| compound | case | theory | remark | 0 K thermochemical threshold energy [eV] |
|---|---|---|---|---|
| the gas-phase ion-pair formation e⁻ + SnH3Ph → SnH3⁻ + Ph⁺ + e⁻ | - | r2SCAN-D4//ωB97X-D3(BJ) | not checked against measurements | 9.40 |
| the gas-phase dissociative electron attachment e⁻ + RuO(OH) → Ru(OH)⁻ + O | - | r2SCAN-D4//ωB97X-D3(BJ) | not checked against measurements; a ground state's spin is unsure | 4.39 |
| gas-phase dissociative electron attachment e⁻ + Ru(EtCp)Me → Ru(EtCp)⁻ + CH3 | - | ωB97M-V//ωB97X-D3(BJ) | not checked against measurements; a ground state's spin is unsure | 2.59 |
| gas-phase electron–MgH(OH) collision process yielding the Mg(OH)⁺ fragment ion, a neutral H atom and 2 free electrons | - | PBE0-D3(BJ)//ωB97X-D3(BJ) | not checked against measurements | 10.33 |
| gas-phase dissociative ionization e⁻ + GeMe3(OCH2CF3) → GeMe2(OCH2CF3) + CH3⁺ + 2 e⁻ | - | PBE0-D3(BJ)//ωB97X-D3(BJ) | not checked against measurements | 13.32 |
| gas-phase dissociative ionization e⁻ + Ge(OH)(dmap) → Ge(dmap) + OH⁺ + 2 e⁻ | dmap: 1-dimethylamino-2-propoxo | B2GP-PLYP-D3(BJ)//ωB97X-D3(BJ) | not checked against measurements | 17.33 |
| gas-phase ion-pair formation e⁻ + Rh(EtCp)(CO)2 → Rh(CO)2⁺ + EtCp⁻ + e⁻ | - | r2SCAN-D4//ωB97X-D3(BJ) | not checked against measurements; a ground state's spin is unsure | 10.14 |
| gas-phase dissociative ionization e⁻ + SnF4(NMe3) → SnF3(NMe3)⁺ + F + 2 e⁻ | - | ωB97M-V//ωB97X-D3(BJ) | not checked against measurements | 12.00 |